Simulation summary

## CdAlBr3Cl in P-1, (001) surface
r2SCAN+rVV10 results
IE (semilocal DFT): 6.37 eV
depth of the conduction band minimum below the vacuum level in semilocal DFT: 3.23 eV